* Sc$_3$Mn$_2$Ag in P4/mmm: DFT-r2SCAN (remark: doubtful: it relaxed to a cell whose proportions differ from the given one's by over 8%) shear sound speed (polycrystalline) 2.482 km/s, Debye temperature from elastic constants 306.6 K